B11 TiAu [P4/nmm], Ag substituting for Au, 25% Ag by r2SCAN+SOC => density of states within about 0.4 eV of the Fermi level 0.544 states/eV per atom
In5GaP2Sb4 [Cm], neutral In vacancy (site 1 of 5), 24-atom cell by HSE06 hybrid DFT => density of states within about 0.4 eV of the Fermi level 0.113 states/eV per atom
YPdAuAg [I-4m2], neutral Y-on-Ag antisite, 32-atom cell by DFT (PBEsol) => density of states within about 0.4 eV of the Fermi level 0.455 states/eV per atom
WGe2 [I4/mmm] by OFR2 => density of states within about 0.4 eV of the Fermi level 0.258 states/eV per atom
Sc2InS4 (scandium indium sulfide) [I41/amd], O atom occupying a S lattice site (OS), 1/16 substitution by HISS => density of states within about 0.4 eV of the Fermi level 0.054 states/eV per atom
Sc5CSe4 [I4/m], neutral Sc vacancy (6-fold site), 30-atom cell by r2SCAN meta-GGA => density of states within about 0.4 eV of the Fermi level 0.427 states/eV per atom
PtAgCuAl9 [P4mm], neutral Pt-on-Cu antisite, 48-atom cell by r2SCAN meta-GGA => density of states within about 0.4 eV of the Fermi level 0.279 states/eV per atom
La2MnAuN (lanthanum manganese gold nitride) [P4/mmm] by DFT (PBEsol) => density of states within about 0.4 eV of the Fermi level 0.768 states/eV per atom, spin polarisation near the Fermi level -25.97 %, largest spin moment on one atom 0.727 μB
Sc-Zr-Sn compound Sc3ZrSn2 [P-4m2] by r2SCAN+D3(BJ)-ATM => density of states within about 0.4 eV of the Fermi level 0.727 states/eV per atom
Cu3Au-type PdCu3, Mo atom occupying a Pd lattice site (MoPd), x_Mo = 12.5% by TM => density of states within about 0.4 eV of the Fermi level 0.500 states/eV per atom
Ti3MoSi4 (titanium molybdenum silicide) [Cmc21], neutral Ti on the Mo site (TiMo), 32 atoms/cell by HSE06 hybrid DFT => density of states within about 0.4 eV of the Fermi level 0.415 states/eV per atom
PdNi5Se8 (palladium nickel selenide) [I-4m2], neutral native Se interstitial (Se_i), 28 atoms/cell by DFT (PBEsol) => density of states within about 0.4 eV of the Fermi level 0.565 states/eV per atom
ZrTi2PdO (zirconium titanium palladium oxide) [I4/mcm], neutral Zr on the Ti site (ZrTi), 30 atoms/cell by HSE06 hybrid DFT => density of states within about 0.4 eV of the Fermi level 0.598 states/eV per atom
D019 MoIr3, Pt atom occupying an Ir lattice site (PtIr), 1/18 substitution by OFR2 => density of states within about 0.4 eV of the Fermi level 0.681 states/eV per atom
RbMnVBr6 [P312] by r2SCAN meta-GGA (remark: doubtful: the run may have ended in a false, metastable or unconverged electronic or spin state) => density of states within about 0.4 eV of the Fermi level 0.447 states/eV per atom
SnGe11 (tin germanide) [Pm], neutral Ge vacancy defect (VGe) (site 9 of 11), 24 atoms/cell by HSE06 hybrid DFT => density of states within about 0.4 eV of the Fermi level 0.132 states/eV per atom
BaPt4B4 [I4/m] by r2SCAN+SOC => density of states within about 0.4 eV of the Fermi level 0.225 states/eV per atom
Fe-Pd compound FePd7 [Fm-3m], neutral Pd on the Fe site (PdFe), 32 atoms/cell by r2SCAN meta-GGA => density of states within about 0.4 eV of the Fermi level 1.023 states/eV per atom, spin polarisation near the Fermi level -43.87 %, net spin moment of the cell 22.02 μB, largest spin moment on one atom 3.642 μB
Ca-Pd-Al compound Ca3Pd4Al4 [I-42m], neutral Al on the Pd site (AlPd), 33 atoms/cell by HSE06 hybrid DFT => density of states within about 0.4 eV of the Fermi level 0.361 states/eV per atom
KCd4As3 [R-3m] by sX-LDA => density of states within about 0.4 eV of the Fermi level 0.059 states/eV per atom
Hf4ZrRh [P4/mmm] by SOGGA => density of states within about 0.4 eV of the Fermi level 1.096 states/eV per atom
Ba-Y-In compound BaYIn2 [P4/mmm] by rev-vdW-DF2 => density of states within about 0.4 eV of the Fermi level 0.681 states/eV per atom
U-Au-Cu compound UAuCu4 [F-43m], neutral U on the Au site (UAu), 24 atoms/cell by DFT (PBEsol) (remark: not the ground state) => density of states within about 0.4 eV of the Fermi level 1.241 states/eV per atom
D022 TaAl3 [I4/mmm], Ti substituting for Al (site 1 of 2), 3.7% Ti by r2SCAN+SOC => density of states within about 0.4 eV of the Fermi level 0.219 states/eV per atom